Calculated properties

| Formula | System | Theory | Remark | ΔH(298 K) relative to separated reactants [kJ/mol] |
|---|---|---|---|---|
| initial complex formed between Rh(NH2)Cl2 and NH3 in the gas phase before protolytic cleavage to Rh(NH2)2Cl and HCl | spin triplet | ωB97M-V//ωB97X-D3(BJ) | not checked against measurements | -157.4 |